Simulation summary

Formula; System; Functional; Computed bandgap energy [eV]
Ti4SiBi2; (101)-cut slab, with a thickness of about 9 Å, orientation given in the ordered crystal's own axes; DFT-HSE06; 0.00